1. H₃OBr (R3m, no. 160), N substitutional on O, 1-in-9 replacement: MVS (remark: doubtful: differences from other cells or methods may come from unequal k-meshes, smearings or other settings) maximum atom-resolved spin moment 0.614 μB